[TASK] aluminum vacancy near the interface of (0001)-oriented Al0.25Ga0.75N with Al2O3, 4.1 Å into the Al0.25Ga0.75N from interface 2 (N-face (000-1) Al0.25Ga0.75N against Al2O3), site bonded to 4 N (remark: one site in one model; the same calculation in HSE06 missed its lab check): effective U for charge state -1 = 0.51 eV, effective U for charge state -2 = 0.45 eV